First-principles data

* Bi4N3PSr12 (Im-3m, #229): r²SCAN + SOC spin-orbit-induced spin splitting in the valence band 0.00 meV, valence-band spin-splitting coefficient α 0.00 eV Å, magnitude of the conduction-band spin splitting 0.00 meV, SOC-induced spin-splitting parameter α (conduction band) 0.00 eV Å